Calculated properties

We ran rev-vdW-DF2//r2SCAN+rVV10 on CO on mono-Cl-terminated Si(100)-(2×1), both dimer atoms carrying one Cl each (coverage 0.85 per nm², intact) (remark: not checked against measurements) and found that its ΔE_ads (negative means binding) is -0.09 eV.